DFT results

1. Sn$_{3}$CdSe$_{4}$ [#123], Ge atom occupying a Sn lattice site (GeSn) (site 2 of 2), 1 in 12: GGA-PBEsol ΔE$_{sub}$ 0.4 eV
2. Cr$_{4}$GeSe$_{8}$ [#216], neutral Se-site vacancy (VSe) (3-fold site), 26-atom cell: r²SCAN average outward relaxation of the first-neighbor shell around the defect 0.104 angstrom, maximum change in position of a host atom 0.117 angstrom
3. Ga$_{3}$N$_{2}$P [#5], (100) slab, 15.2 Å film: WC VBM depth below vacuum 5.6 eV
4. CaF2-type nickel disilicide, (311) slab, 19.5 Å film: r²SCAN electron work function 5.0 eV; vs measured: NiSi2 (Fm-3m): work function 5.03 eV
5. SnAlS$_{2}$ [#166], (11-20) slab, 8.6 Å film: HSE electron work function 5.5 eV
6. CuAg$_{9}$ [#47], (110) slab, 6.9 Å film: GGA-PBEsol (remark: doubtful) DOS near E$_{F}$ (about ±0.2 eV) 0.267 states/eV per atom
7. SrIrZn2 [R3m], Y substituting for Sr, 1 in 8: vdW-DF-C09 (remark: doubtful: it includes the strain energy of another functional's geometry) ΔE$_{sub}$ -0.4 eV
8. Pt$_{3}$YP [#6], neutral Y self-interstitial (Y$_{\mathrm{i}}$), 30-atom cell, from the pure elements: GGA-PBEsol ΔE$_{f}$ 1.2 eV
9. Al$_{2}$Np [#227], neutral N interstitial (N$_{\mathrm{i}}$), 24-atom cell, Np-rich: r²SCAN (remark: doubtful: it includes the strain energy of another functional's geometry) ΔE$_{f}$ -0.2 eV
10. Zn$_{2}$Au$_{3}$Ti [#123]: HSE calculated bandgap energy 0.0 eV
11. InTiZr$_{2}$ [#123], neutral Zr-site vacancy (VZr), 32-atom cell: r²SCAN average outward relaxation of the first-neighbor shell around the defect -0.030 angstrom, maximum change in position of a host atom 0.069 angstrom
12. YSc5SiSe3S2 [Cm]: PET-MAD-S 1.6 (machine-learned potential) formation energy from the elements -1.8 eV per atom
13. Au2In2Bi [Cmc21], (100) surface, 6.4 Å film: GGA-PBEsol calculated bandgap energy 0.0 eV
14. Pd$_{2}$ZrSb [#194], neutral Sb on the Pd site (SbPd), 32-atom cell: HSE DOS near E$_{F}$ (about ±0.4 eV) 0.319 states/eV per atom
15. Al$_{6}$CuNiPt$_{2}$ [#156], (11-20) slab, 8.3 Å film: r²SCAN electron work function 4.8 eV
16. monoclinic wolframite scandium niobate, Si atom occupying an O lattice site (SiO) (next to 2 Nb and 1 Sc), 6.25% Si: PBEsol+DMFT long-time d-shell moment in the paramagnet (maximum over sites) 0.030 μ_B, highest instantaneous on-site magnetic moment of the d electrons 1.446 μ_B
17. Al$_{2}$Ga$_{3}$B$_{3}$P$_{8}$ [#16], neutral B-site vacancy (VB) (site 3 of 3), 32-atom cell, from the pure elements: PET-MAD-S 1.6 (machine-learned potential) ΔE$_{f}$ 3.6 eV
18. Mo$_{3}$S$_{3}$Se$_{2}$Te [#156], neutral S-site vacancy (VS) (site 2 of 3), 36-atom cell: BEEF-vdW (remark: doubtful) net spin magnetic moment per cell 0.249 μ_B, largest atomic spin magnetic moment 0.082 μ_B
19. Ga$_{4}$Pt$_{6}$Sr [#187], neutral C interstitial (C$_{\mathrm{i}}$), 33-atom cell, from the pure elements: PET-MAD-S 1.6 (machine-learned potential) ΔE$_{f}$ 3.0 eV
20. Hg$_{2}$Cd$_{3}$Se$_{2}$Te$_{3}$ [#8]: HSE calculated max. energy gap near E$_{F}$ 0.693 eV, calculated E$_{gap}$ (HOMO-LUMO) 0.693 eV
21. ordered Mg$_{0.375}$Zn$_{0.625}$O [#160], neutral Zn-site vacancy (VZn) (site 4 of 5), 48-atom cell: GGA-PBEsol (remark: doubtful: the moment doesn't fit the electron count, so bands are partly filled on this k-mesh) net spin magnetic moment per cell 1.75 μ_B, largest atomic spin magnetic moment 0.324 μ_B
22. Ge7Si3 [Cm], neutral Si-on-Ge antisite (site 4 of 7), 30-atom cell, Si-rich: SCAN (remark: doubtful: it includes the strain energy of another functional's geometry) ΔE$_{f}$ 0.1 eV
23. HgTi$_{2}$Cl$_{4}$ [#2]: HSE06+D3(BJ) calculated max. energy gap near E$_{F}$ 0.617 eV, calculated E$_{gap}$ (HOMO-LUMO) 0.617 eV
24. GaZn$_{7}$Ca$_{2}$ [#115]: PET-OMat-S (machine-learned potential) C$_{44}$ 20.42 GPa, Voigt-Reuss-Hill Poisson ratio ν$_{VRH}$ 0.361